{"compound": "zinc and titanium co-doped Al0.67Sc0.33N, hexagonal BN-like polymorph with planarity enforced, 2.08% and 2.08% of cation sites respectively", "system": "fully relaxed, single Al30Sc16TiZnN48 SQS", "method": "r²SCAN", "remark": "not checked against measurements", "cell parameter a [Å]": 3.439, "c lattice parameter [Å]": 4.299}
{"compound": "calcium and zirconium co-doped AlN, hexagonal BN-like polymorph with planarity enforced, 16.7% and 16.7% of cation sites respectively", "system": "wz (0001) in-plane lattice, ε∥ = +1%, 1 SQS, Al32Ca8Zr8N48", "method": "r²SCAN", "remark": "not checked against measurements", "cell parameter a [Å]": 3.343, "c lattice parameter [Å]": 4.640}
{"compound": "co-substituted layered hexagonal Al0.67Sc0.33N (no buckling allowed) with Hf at a cation fraction of 8.33% and C at an anion fraction of 8.33%", "system": "fully relaxed, single Al28Sc16Hf4C4N44 SQS", "method": "PBEsol", "remark": "not checked against measurements", "cell parameter a [Å]": 3.473, "c lattice parameter [Å]": 4.363}
{"compound": "cation-deficient rocksalt ZnO with 4.17% Ge and 4.17% compensating vacancies on the cation sublattice", "system": "fully relaxed, single Zn44Ge2O48 SQS", "method": "PBEsol", "remark": "not checked against measurements", "cell parameter a [Å]": 4.261}
{"compound": "anatase-phase TiO2 with 1 Zn substituted for Ti and 2 H inserted interstitially in a cell of 16 formula units", "system": "energetically preferred among sampled configurations, mechanically free, P1 structure, axes a ≤ b of the anatase parent cell", "method": "r2SCAN+rVV10", "remark": "not checked against measurements", "lattice parameter along the a axis [Å]": 3.773, "unit cell parameter b [Å]": 3.778, "unit cell parameter c [Å]": 9.599, "unit-cell volume per formula unit (V/Z) [Å^3]": 34.21, "largest deviation of α, β or γ from 90° [deg]": 0.2}
{"compound": "magnesium and hafnium co-doped AlN, hexagonal BN-like polymorph with planarity enforced, 8.33% and 8.33% of cation sites respectively", "system": "wz (0001) in-plane lattice, ε∥ = -1%, 1 SQS, Al40Mg4Hf4N48", "method": "PBEsol", "remark": "not checked against measurements", "cell parameter a [Å]": 3.148, "c lattice parameter [Å]": 4.518}
{"compound": "zinc blende AlN with Be on 16.7% of the cation sites and Ge on 16.7% of the cation sites", "system": "stress-free, one quasi-random Al32Be8Ge8N48 cell", "method": "r²SCAN", "remark": "not checked against measurements", "cell parameter a [Å]": 4.322}
{"compound": "VSi2", "space_group": "P6222, #180", "system": "C40-type structure", "experiment": "a = 4.56, c = 6.36 Å (C40)", "method": "RPBE", "unit-cell edge length a [Å]": 4.589, "unit-cell parameter c [Å]": 6.397}
{"compound": "perovskite BaTiO3 with 1 Mg for Ti and 1 W for Ti in 8 formula units", "system": "lowest arrangement found, stress-free, space group Cm, pseudocubic axes a ≤ b ≤ c", "method": "r2SCAN+rVV10", "remark": "not checked against measurements", "lattice parameter along the a axis [Å]": 4.008, "unit cell parameter b [Å]": 4.008, "unit cell parameter c [Å]": 4.039, "unit-cell volume per formula unit (V/Z) [Å^3]": 64.88, "⟨B–X–B⟩ angle (B = octahedral cation, X = bridging anion) [deg]": 174.2, "largest deviation of α, β or γ from 90° [deg]": 0.1}
{"compound": "rock salt AlN with Fe on 8.33% of the cation sites", "system": "stress-free, one quasi-random Al44Fe4N48 cell", "method": "PBEsol", "remark": "not checked against measurements; an electronic state is unsure", "cell parameter a [Å]": 4.051}
{"compound": "magnesium and tin co-doped GaN, hexagonal BN-like polymorph with planarity enforced, 25% and 25% of cation sites respectively", "system": "fully relaxed, single Ga24Mg12Sn12N48 SQS", "method": "r²SCAN", "remark": "not checked against measurements", "cell parameter a [Å]": 3.479, "c lattice parameter [Å]": 4.639}
{"compound": "polar orthorhombic HfO2 (space group Pca2_1) with 6.25% of the cations replaced by Y and 3.12% by W", "system": "fully relaxed, single Hf29Y2WO64 SQS", "method": "r²SCAN", "remark": "not checked against measurements", "cell parameter a [Å]": 5.260, "b-axis lattice parameter [Å]": 5.046, "c lattice parameter [Å]": 5.074}
{"compound": "rock salt AlN with Sr on 12.5% of the cation sites and Hf on 12.5% of the cation sites", "system": "stress-free, one quasi-random Al36Sr6Hf6N48 cell", "method": "LDA", "remark": "not checked against measurements", "cell parameter a [Å]": 4.299}
{"compound": "calcium and titanium co-doped AlN, hexagonal BN-like polymorph with planarity enforced, 8.33% and 8.33% of cation sites respectively", "system": "wz (0001) in-plane lattice, ε∥ = 0%, 1 SQS, Al40Ca4Ti4N48", "method": "PBEsol", "remark": "not checked against measurements", "cell parameter a [Å]": 3.187, "c lattice parameter [Å]": 4.461}
{"compound": "rs-AlN with 4.17 cation% Sr and 4.17 cation% Hf", "system": "fully relaxed, single Al44Sr2Hf2N48 SQS", "method": "r²SCAN", "remark": "not checked against measurements", "cell parameter a [Å]": 4.134}
{"compound": "rs-AlN with 25 cation% Zn and 25 cation% Ge", "system": "fully relaxed, single Al24Zn12Ge12N48 SQS", "method": "r2SCAN+rVV10", "remark": "not checked against measurements", "cell parameter a [Å]": 4.139}
{"compound": "GaN (wurtzite), Mg content 37.5% and Mo content 12.5% of cation sites", "system": "fully relaxed, single Ga24Mg18Mo6N48 SQS", "method": "r²SCAN", "remark": "not checked against measurements", "cell parameter a [Å]": 3.299, "c lattice parameter [Å]": 5.213}
{"compound": "perovskite SrZrO3 with 2 Gd for Sr and 1 Sr vacancy in 8 formula units", "system": "lowest arrangement found, stress-free, space group Pm, pseudocubic axes a ≤ b ≤ c", "method": "LDA", "remark": "not checked against measurements", "lattice parameter along the a axis [Å]": 4.000, "unit cell parameter b [Å]": 4.027, "unit cell parameter c [Å]": 4.039, "unit-cell volume per formula unit (V/Z) [Å^3]": 65.05, "⟨B–X–B⟩ angle (B = octahedral cation, X = bridging anion) [deg]": 151.1, "largest deviation of α, β or γ from 90° [deg]": 1.2}
{"compound": "hafnium-doped zinc blende Zn0.67Mg0.33O, 4.17% of cation sites, with vacancy compensation on 4.17% of cation sites", "system": "fully relaxed, single Zn28Mg16Hf2O48 SQS", "method": "r2SCAN+rVV10", "remark": "not checked against measurements", "cell parameter a [Å]": 4.540}
{"compound": "vacancy-compensated Pr-doped Pca2₁ Hf0.5Zr0.5O2, Pr on 12.5% of cation sites and vacancies on 3.12% of O sites", "system": "fully relaxed, single Hf14Zr14Pr4O62 SQS", "method": "r²SCAN", "remark": "not checked against measurements", "cell parameter a [Å]": 5.309, "b-axis lattice parameter [Å]": 5.115, "c lattice parameter [Å]": 5.172}
{"compound": "CdSe", "space_group": "P63mc, #186", "system": "wurtzite", "method": "r²SCAN", "unit-cell edge length a [Å]": 4.337, "unit-cell parameter c [Å]": 7.075}
{"compound": "polar orthorhombic (Pca21) ZrO2 with Al on 6.25% of the cation sites and compensating vacancies on 1.56% of the O sites, with the dopants filling adjacent cation planes in turn, normal to the polar phase's c axis", "system": "stress-free, Zr30Al2O63 cell", "method": "r²SCAN", "remark": "not checked against measurements", "cell parameter a [Å]": 5.279, "b-axis lattice parameter [Å]": 5.059, "c lattice parameter [Å]": 5.085}
{"compound": "rs-AlN with 8.33 cation% Li and 16.7 cation% Si", "system": "fully relaxed, single Al36Si8Li4N48 SQS", "method": "r2SCAN+rVV10", "remark": "not checked against measurements", "cell parameter a [Å]": 4.014}
{"compound": "perovskite BaZrO3:(La,K) with 1 La and 1 K on the Ba sublattice, 8 formula units", "system": "zero-stress geometry in P-4m2, lowest-energy atomic arrangement found, axes chosen so that apc ≤ bpc ≤ cpc", "method": "PBEsol", "remark": "not checked against measurements", "lattice parameter along the a axis [Å]": 4.143, "unit cell parameter b [Å]": 4.143, "unit cell parameter c [Å]": 4.184, "unit-cell volume per formula unit (V/Z) [Å^3]": 71.82, "⟨B–X–B⟩ angle (B = octahedral cation, X = bridging anion) [deg]": 167.0}
{"compound": "lithium and hafnium co-doped AlN, hexagonal BN-like polymorph with planarity enforced, 4.17% and 8.33% of cation sites respectively", "system": "fully relaxed, single Al42Hf4Li2N48 SQS", "method": "PBEsol", "remark": "not checked against measurements", "cell parameter a [Å]": 3.350, "c lattice parameter [Å]": 4.189}
{"compound": "perovskite cell of 8 SrTiO3 units with 4 of its strontium atoms replaced by calcium", "system": "single special quasirandom structure, (111) film coherently strained to SrRuO3, SG P1, pseudocubic a ≤ b ≤ c", "method": "LDA", "remark": "not checked against measurements", "lattice parameter along the a axis [Å]": 3.828, "unit cell parameter b [Å]": 3.834, "unit cell parameter c [Å]": 3.864, "unit-cell volume per formula unit (V/Z) [Å^3]": 56.69}
{"compound": "perovskite cell of 8 SrZrO3 units with 4 of its zirconium atoms replaced by tin", "system": "single SQS cell, stress σ = 0, SG P-1, pseudocubic setting with a ≤ b ≤ c", "method": "r2SCAN+rVV10", "remark": "not checked against measurements", "lattice parameter along the a axis [Å]": 4.065, "unit cell parameter b [Å]": 4.071, "unit cell parameter c [Å]": 4.073, "unit-cell volume per formula unit (V/Z) [Å^3]": 67.40, "⟨B–X–B⟩ angle (B = octahedral cation, X = bridging anion) [deg]": 157.4, "largest deviation of α, β or γ from 90° [deg]": 0.2}
{"compound": "rs-AlN with 6.25 cation% Mg and 2.08 cation% Mo", "system": "fully relaxed, single Al44Mg3MoN48 SQS", "method": "PBEsol", "remark": "not checked against measurements", "cell parameter a [Å]": 4.070}
{"compound": "layered hexagonal (held flat) AlN with Zn on 8.33% of the cation sites and Ti on 8.33% of the cation sites", "system": "clamped to the wurtzite phase's (0001) plane at 0% biaxial strain, one quasi-random Al40Zn4Ti4N48 cell", "method": "r²SCAN", "remark": "not checked against measurements", "cell parameter a [Å]": 3.141, "c lattice parameter [Å]": 4.477}
{"compound": "polar orthorhombic HfO2 (space group Pca2_1) with 6.25% of the cations replaced by Mg and 6.25% by Mo", "system": "fully relaxed, single Hf28Mg2Mo2O64 SQS", "method": "LDA", "remark": "not checked against measurements", "cell parameter a [Å]": 5.172, "b-axis lattice parameter [Å]": 4.956, "c lattice parameter [Å]": 4.986}
{"compound": "MgO in the rock-salt structure with Be occupying 4 of the 16 Mg sites in the cell", "system": "one quasi-random cell, (001) film clamped to the lattice of NbN, space group P1, pseudocubic axes a ≤ b", "method": "LDA", "remark": "not checked against measurements; the rock-salt cell is far from its ideal form; the film keeps a shear from its dopants' order", "lattice parameter along the a axis [Å]": 4.348, "unit cell parameter b [Å]": 4.350, "unit cell parameter c [Å]": 3.891}
{"compound": "Pca2₁ Hf0.5Zr0.5O2:C (3.12% anion-site substitution, 3.12% of O sites vacant for charge compensation)", "system": "fully relaxed, single Hf16Zr16C2O60 SQS", "method": "LDA", "remark": "not checked against measurements", "cell parameter a [Å]": 5.168, "b-axis lattice parameter [Å]": 5.022, "c lattice parameter [Å]": 5.038}